Computed values

β-gallium oxide [C2/m, no. 12], N-Li pair (NO–LiGa), net charge +1, O and Ga sites with coordination numbers 3 and 4 respectively, defect symmetry C1
functional: RPBE at r2SCAN's lattice
bond length N-O (at the defect): 1.285 Å
mean distance from Li to 2 O neighbours (for the defect's Li): 1.800 Å

o-hafnium oxide [Pca21, no. 29], La-F pair (LaHf–FO), charge +1, spin 1/2, on the O site with 3 Hf at a mean 2.10 Å, about C1 symmetry, nucleus: O with 1 O at 2.07 Å and 4 Hf at 2.19 to 2.33 Å, 2.07 Å from the atom with the most spin
functional: DD-PBE0 on HSE06 geometries
remark: a lower, rearranged state exists; the electron may be partly the host's own
isotropic ¹⁷O hyperfine coupling a: -68.0 MHz
axial ¹⁷O hyperfine coupling b (A∥ = a + 2b): -65.7 MHz
quadrupole coupling eQVzz/h of ¹⁷O: -6.38 MHz
net spin on the atom (in its Voronoi cell): 0.400 electrons

V_N + 2H defect close to the Si3N4/Si(001) interface, 3.7 angstroms inside the Si3N4 (amorphous) from interface 1
functional: HSE
remark: one site in one model; the defect moves or rebonds away from this site; not checked against measurements
binding energy (positive if bound) relative to 2 free H atoms (charge -1 before and after): 4.93 eV
binding energy (positive if bound) relative to 2 free H atoms (Fermi level at the CBM of Si): 4.93 eV

Ti [P63/mmc], free-standing 0.47 nm diameter [2-1-10] nanowire, 3 atoms per repeat
functional: r²SCAN
remark: this method missed its lab check on elements' work functions; magnetic here, unlike the bulk, perhaps spuriously
work function: 3.66 eV

AlN(10-10), with one NH2 on each top Al and one H on each top N, reaction N-H* + AlH3(NMe3) → N-AlH2(NMe3)* + H2 (first ligand exchange), 0.93 nm² cell
functional: r2SCAN+rVV10
highest occupied level of the slab (before the step, relative to vacuum): -5.28 eV
lowest unoccupied level of the slab (before the step, relative to vacuum): -1.14 eV

amorphous gallium-zinc oxide (1:5 Ga:Zn), O atom (bonded to 1 Ga and 2 Zn; 3.38 Å from the defect) at interstitial H (charge +1; as a hydroxyl; nearest metals Zn at 2.3 Å, Zn at 2.4 Å, Zn at 2.4 Å, Ga at 2.6 Å and Zn at 3.1 Å)
functional: LAK on r2SCAN geometries
remark: such values missed their lab check; a learned potential made the glass; includes a lasting rearrangement of the glass
quadrupole coupling C_Q of ¹⁷O: 4.25 MHz

zircon-type hafnium silicate, Ti-P pair (TiHf–PSi), charge -1, Cs symmetry, local vibrational mode: the only one, mainly a stretch of O-P
functional: r²SCAN
remark: may lie within the host's longitudinal optical band
share of the mode's kinetic energy (on an O 1.51 Å from the defect's P): 0.55
share of the mode's kinetic energy (on the defect's P): 0.30
angle of the motion from the c axis (for the defect's P): 59 degrees

Si at the Mo(110)/TaN(0001) coincidence interface with N-terminated WC-type TaN, one solute per 1.05 nm² of interface, lattice-matched at 15:14 surface cells with a 0.4° twist, mismatch strain of 1.4% and -0.7% taken up by TaN
functional: GGA-PBEsol
remark: the same calculation in r2SCAN missed its lab check; an idealized interface, with no sites tried inside the TaN; the fracture surfaces are metastable
Rice-Wang change in the work of separation per solute atom (negative if embrittling) (solute on the Mo fracture surface): -1.15 eV

Ni [Fm-3m], Au on Ni's site next to a vacancy of Ni, in the lowest form on its migration path
functional: RPBE
remark: this method missed its lab check
lowest principal value of the elastic dipole (positive if it expands the crystal): 2.1 eV
middle principal value of the elastic dipole (positive if it expands the crystal): 4.7 eV
highest principal value of the elastic dipole (positive if it expands the crystal): 5.2 eV

the reaction Ir(CH2CHCH2)3* → Ir(CH2CHCH2)2(CH2CCH2)* + H* on Ir(111) precovered with 1.9 CH2CHCH2 per nm², 1.61 nm² cell
functional: RPBE//rev-vdW-DF2
remark: the reactant is unbound in this method, so this means little
activation barrier from the adsorbed reactant: 0.47 eV

aqueous-phase Si-O bond breaking of the silylated oxide or low-k film cluster model Si(C2H5)(CH3)2-OSiH3 by HF, 3 added explicit waters, c(etchant) = 1 mol/L, associative path instead of the lowest path located
functional: LC-ωPBE-D3(BJ)/SMD//B3LYP-D4
remark: this method missed its lab check
Gibbs energy barrier at 25 °C (largest rise from the reactants or any minimum reached first): 114.8 kJ/mol

amorphous 2:1:3 indium-gallium-zinc oxide, O atom (bonded to 2 In and 1 Zn; 3.77 Å from the defect) at two interstitial H from a split H2 (charge 0; as one H on metal and a hydroxyl; the metals nearest to either H are Zn at 1.7 Å, Zn at 1.8 Å, Zn at 2.2 Å, In at 2.6 Å and In at 2.8 Å)
functional: r²SCAN
remark: not checked against measurements; a learned potential made the glass; with the core hole its sign may differ
initial-state O 1s binding-energy shift (relative to its element's mean in the defect-free film): -0.76 eV
initial-state O 1s binding-energy shift (relative to the same atom without the defect): 0.11 eV

SiH2I2* on CsCl-structured RuSi(110), Ru/Si-terminated, precovered with 12.3 O nm⁻², surface cell area 0.97 nm²
functional: r2SCAN+rVV10//rev-vdW-DF2
remark: the same calculation in rev-vdW-DF2 missed its lab check on clean surfaces; the surface itself rearranges; the layer rearranges into a lower form than its reference; it may split as it lands; the search may have missed a lower arrangement of the layer; may include a further rebuilding of the surface; it binds differently on the clean surface
change in adsorption energy from the clean surface (positive if weaker): 1.41 eV

SiHOC(CH3)(CHC(CH3)(O)) surface species on Pt(111)
functional: r2SCAN+rVV10//rev-vdW-DF2
remark: the same calculation in rev-vdW-DF2 missed its lab check
formation energy (against CH4(g), H2O(g), SiH4(g) and H2(g)): 1.93 eV

atomic chlorine (one atom) on free-standing pristine ML 1H-WSe2
functional: r2SCAN+rVV10
remark: barely checked against measurements
binding energy (at its deepest site, against the free atom, positive if bound): 0.96 eV
energy relative to ½ Cl2 (at its deepest site): 0.33 eV

β-ZrF4(100) slab with one ZrF4 unit added, reaction Zr* + 4 F* + HCOOH(g) → ZrF3(HCOO)(g) + HF(g) at the added Zr atom (originally bonded to 6 F), 1.54 nm² surface cell
functional: rev-vdW-DF2//r2SCAN+rVV10
remark: r2SCAN+rVV10 missed its lab check on which materials etch
overall reaction energy per atom removed: 1.62 eV

amorphous 1:3:2 indium-gallium-zinc oxide, In atom (bonded to 6 O; 2.78 Å from the defect) at an O vacancy (charge +2; the missing O was bonded to 1 In, 1 Ga and 2 Zn; nearest metals Ga at 1.9 Å, Zn at 2.3 Å, Zn at 2.3 Å, In at 2.8 Å and Zn at 3.4 Å)
functional: HSE06 on r2SCAN geometries
remark: such values missed their lab check, which had only other elements; a learned potential made the glass
quadrupole coupling C_Q of ¹¹⁵In: 281 MHz

Al2O3/4H-SiC(0001) interface, O atom (bonded to 4 Al at 1.87 to 2.20 Å; 4.7 Å from the defect's centre; 4.0 Å into the amorphous Al2O3 from the interface at the C face (000-1) of 4H-SiC) at an O vacancy (charge +2; 1.8 Å into the amorphous Al2O3 from the interface at the C face (000-1) of 4H-SiC) in a stack
functional: HSE06 ΔSCF
remark: atoms' shifts narrowly missed their lab check; one small model of the interface; includes a wider rearrangement of the stack; atoms move off their sites
core-level O 1s binding-energy shift (relative to the mean line inside the amorphous Al2O3 without the defect): 1.75 eV

reaction Rh(cod)(Cp)* → Rh(cod)* + (Cp)* on Rh(111) precovered with 1.3 (Cp) per nm², 1.57 nm² cell, cod: 1,5-cyclooctadiene
functional: RPBE//rev-vdW-DF2
remark: the path may rise further; only an estimate, as no saddle converged; the reactant is unbound in this method, so this means little
activation barrier from the adsorbed reactant: 0.50 eV

beta-Si3N4 [P63/m], Mg on Si's site next to Si on N's site, on the N site with 3 Si neighbours at a mean 1.74 Å, net spin 1 μB at charge +2 and 0 μB at charge +1, in a metastable form at charge +1
functional: DD-r2SCAN
remark: it has rearranged away from the named sites; a lower electronic state was found; such values missed their lab check
vertical emission energy if radiative (electron capture at charge +2): 2.18 eV
vertical photoionization energy (electron release from charge +1): 4.10 eV
vertical emission energy if radiative (hole capture at charge +1): 2.85 eV
vertical photoionization energy (hole release from charge +2): 4.77 eV

amorphous 3:2:1 indium-gallium-zinc oxide, O atom (bonded to 3 In and 1 Ga; 3.46 Å from the defect) at an O vacancy holding two H (charge +2; as one H on metal and a hydroxyl; the missing O was bonded to 2 In and 2 Ga; nearest metals Ga at 1.7 Å, In at 2.3 Å, In at 2.4 Å, Ga at 2.6 Å and In at 3.5 Å)
functional: LAK on r2SCAN geometries
remark: such values missed their lab check; a learned potential made the glass
quadrupole coupling C_Q of ¹⁷O: 2.58 MHz

amorphous indium-zinc oxide (1:3 In:Zn), O atom (neighbours Zn at 1.90 Å (which has 4 O), In at 2.10 Å (5 O), In at 2.12 Å (6 O)), defect-free quenched configuration #5, spectral broadening 1 eV, measured ZnO peak used as the energy calibration standard
functional: r2SCAN with a full core hole
remark: such values missed their lab check; a learned potential made the glass
onset of the O K-edge absorption (where the cross-section reaches 0.25 Mb): 531.45 eV
centroid of the O K-edge absorption (over 528 to 548 eV): 538.52 eV
peak energy of the O K-edge absorption (1st of 3 peaks): 533.9 eV
peak energy of the O K-edge absorption (2nd of 3 peaks): 538.8 eV
peak energy of the O K-edge absorption (3rd of 3 peaks): 545.0 eV

amorphous gallium-zinc oxide (2:1 Ga:Zn), O atom (bonded to 2 Ga and 1 Zn; 3.05 Å from the defect) at an O vacancy (charge +2; the missing O was bonded to 2 Ga and 1 Zn; nearest metals Ga at 2.3 Å, Ga at 2.5 Å, Ga at 2.6 Å, Zn at 3.1 Å and Ga at 3.4 Å)
functional: r²SCAN
remark: not checked against measurements; a learned potential made the glass; without the cell's charged background, about 0.2 eV higher per unit of positive charge; with the core hole its sign may differ
initial-state O 1s binding-energy shift (relative to its element's mean in the defect-free film): -0.20 eV
initial-state O 1s binding-energy shift (relative to the same atom without the defect): -0.20 eV

additional nickel atom in the amorphous TiSi2O6 matrix, charge state q = +2, electron chemical potential at midgap, average over the cells' most stable sites
functional: r²SCAN
remark: not checked against measurements; a learned potential made the glass; the glass settled further in some cells
solution energy (against bulk Ni): 0.35 eV
solution energy (against a free Ni atom): -4.24 eV

Σ9 (221) symmetric tilt boundary about [1-10] in fcc Cu, with S on a Cu site, uniaxial tensile strain along the GB normal at 0 K with fixed transverse dimensions, one sulfur atom per 0.39 nm² of GB, bicrystal of 80 sites, 5.1 Å wide at its narrowest, 12 Å between GBs
functional: r²SCAN
mean lateral stress (at the highest normal stress, tension positive): 6.9 GPa
shear stress on the boundary plane (at the highest normal stress): 0.3 GPa

hydroxylated w-ZnO(0001) with a bridging OH coverage of 5.6 nm⁻², O atom (in C10H14InO4; bonded to C and In; one of 4 alike) of the adsorbed product of the step O-H* + In(acac)3 → O-In(acac)2* + Hacac, 0.92 nm⁻² coverage
functional: PBEsol ΔSCF on r2SCAN+rVV10 geometries
remark: its lab check passed, but had no case like this; the slab has an unscreened polarization field; the slab's own field lowers the top's lines by roughly 0.2 eV against the substrate's; the product may have lower forms
core-level O 1s binding energy (from the vacuum level of the adsorbate-free surface, calibrated to one measured line): 535.24 eV
core-level O 1s binding-energy shift (relative to the substrate's own line): 1.72 eV

AlN in the flat-layer P6_3/mmc-type hexagonal structure (planarity imposed), with Zn on 8.33% and Zr on 8.33% of cation sites, Al40Zn4Zr4N48 SQS supercell, one configuration, coherent with wurtzite (0001) at +1% biaxial strain
functional: HSE06 on r2SCAN+rVV10 geometries
remark: this method missed its lab check
calculated band gap (counting any defect levels): 2.93 eV

prereactive complex in the gas-phase abstraction reaction of Pt(CH3)2(CO)2 with CH3 forming Pt(CH2)(CH3)(CO)2 and CH4, spin doublet
functional: ωB97M-V//ωB97X-D3(BJ)
remark: not checked against measurements
enthalpy at 298 K relative to the separated reactants: -18.3 kJ/mol

NbAl3 (niobium trialuminide) [I4/mmm, no. 139], D0₂₂ structure, equibiaxial tension in (110), normal direction relaxed
functional: r²SCAN
remark: not checked against measurements; approximate; only a few wavevectors were tested
true stress at the first instability (by a soft phonon): 23.9 GPa
engineering biaxial strain at the first instability: 13.5 %

a shorted capacitor of tetragonal (P4mm) PbZr0.5Ti0.5O3 (001) between Ir(001) electrodes, 16 cation planes thick, ending in (Zr,Ti)O2 below and PbO above, ordered alloy, fcc Ir strained to fit the film, abrupt single-domain model, polarized toward the top interface
functional: HSE06 band edges on the r2SCAN+rVV10 line-up
remark: this method missed its lab check
electron barrier (interface that the polarization points away from): 1.50 eV
electron barrier (interface that the polarization points toward): 1.72 eV
hole barrier (interface that the polarization points away from): 2.03 eV
hole barrier (interface that the polarization points toward): 1.81 eV

magnesium aluminate spinel [Fd-3m, no. 227], substitutional Pd on the Al site (PdAl)
functional: r2SCAN with HSE06 band edges
remark: less sure for a partly filled d or f shell; the host's gap may be too narrow
transition level above valence band (+1/0): 3.20 eV
transition level below conduction band (+1/0): 3.98 eV
transition level above valence band (0/-1): 3.97 eV
transition level below conduction band (0/-1): 3.21 eV
transition level above valence band (-1/-2): 5.79 eV
transition level below conduction band (-1/-2): 1.39 eV

the reaction TiCpCl2* → TiCl2* + (Cp)* on Si/Ti-terminated Ti5Si3(0001)
functional: harmonic transition-state theory on RPBE//rev-vdW-DF2
remark: the program warned about an electronic state; an adsorbate's ring lies on the surface, and has nearly left its metal
log10 of the forward rate constant in s⁻¹ (200 °C): 5.1
log10 of the forward rate constant in s⁻¹ (300 °C): 6.4
log10 of the forward rate constant in s⁻¹ (400 °C): 7.4